First-principles data

amorphous In-Zn oxide (In:Zn = 1:2), O atom (bonded to 3 In at 2.04 to 2.10 Å), defect-free, quenched sample 5 | HSE06 on r²SCAN geometries (remark: such values missed their lab check; a learned potential made the glass; the sign means little, as η is near 1) | ¹⁷O quadrupole coupling constant (C_Q): 4.50 MHz
α-cristobalite SiO2(101) with 4.9 single silanols per nm², reaction O-ZnMe* + O3 → O-Zn(OOOMe)* (oxidant's insertion; following O-H* + ZnMe2 → O-ZnMe* + CH4; the grafted Zn is bonded to one O of the surface), 1.63 nm² cell | transition-state theory on ωB97M-V//r²SCAN+rVV10 (remark: not checked against measurements; a spin crossing wasn't calculated; its electronic state is in doubt; one determinant describes ozone poorly; the surface has already gained unpaired spins) | log10 of the surface reaction rate constant in s⁻¹, starting from the adsorbed state, at 100 °C: 9.6 | log10 of the surface reaction rate constant in s⁻¹, starting from the adsorbed state, at 200 °C: 10.1 | log10 of the surface reaction rate constant in s⁻¹, starting from the adsorbed state, at 300 °C: 10.5 | log10 of the surface reaction rate constant in s⁻¹, starting from the adsorbed state, at 400 °C: 10.7
single Zr atom on free-standing monolayer 1H-MoTe2 with one Te of the top layer substituted by O | RPBE on r²SCAN+rVV10 geometries (remark: the same calculation in r2SCAN+rVV10 missed its lab check; at its deepest site the atom has taken the place of one Mo, which it pushed off) | binding energy at the most stable site, relative to the free atom (positive = bound): 5.46 eV | energy of the lowest-energy site referenced to the adatom on the pristine sheet: -3.69 eV
nitrided SiO2 film on a 4H-SiC(11-20) substrate, N atom (bonded to 3 Si at 1.75 to 1.77 Å; 5.1 Å from the defect's centre; 0.9 Å into the 4H-SiC from the interface) at interstitial H (charge -1; 3.5 Å into the amorphous SiO2 from the interface) in a stack | HSE06 ΔSCF (remark: atoms' shifts narrowly missed their lab check; one small model of the interface) | N 1s core-level shift relative to the same atom in the defect-free structure: -0.34 eV
monoclinic HfO2 (space group P21/c), Si on Hf's site next to a vacancy of O, on the O site with 3 Hf neighbours at a mean 2.08 Å, net spin 1 μB at charge +1 and 0 μB at charge 0, in a metastable form at charge +1 | HISS (remark: one charge is never the lowest (negative U); such values missed their lab check) | PL FWHM (0 K, electron capture, initial charge +1): 0.56 eV
Al(CH3CH(CH2)CH3)2(hfac) adsorbed on Al/Cu-terminated θ-CuAl2(101), hfac: hexafluoroacetylacetonate | detailed balance with unit sticking on rev-vdW-DF2 (remark: this method missed its lab check on binding energies; the surface itself rearranges) | desorption rate constant at 200 °C, log10(k/s⁻¹): 0.4 | desorption rate constant at 300 °C, log10(k/s⁻¹): 3.8 | desorption rate constant at 400 °C, log10(k/s⁻¹): 6.2
chlorinated α-Al2O3(0001), with 5.1 terminal Cl and 5.1 bridging OH per nm², reaction O-H* + ZnEt2 → O-ZnEt* + C2H6 (first ligand exchange), 1.37 nm² cell | HSE06-D3(BJ)//r²SCAN+rVV10 (remark: r2SCAN+rVV10 missed its lab check on barriers; a lower path may exist) | Ea from the adsorbed state: 0.71 eV | transition state energy with respect to the isolated reactants: 0.28 eV | reverse barrier relative to an intermediate state: 2.41 eV | overall energy barrier including desorption (largest rise from any state to a later one): 0.71 eV
interstitial F near the interface of amorphous HfO2 on amorphous InGaZn4O7, 0.4 Å into the amorphous InGaZn4O7 from interface 2, bonded to 2 Hf at charge +1, bonded to 1 Hf at charge -1, Fermi level at the VBM of amorphous InGaZn4O7, against F2 molecules | HSE (remark: one site in one model; its depth differs with its charge; not checked against measurements) | defect formation energy in charge state -1: 0.33 eV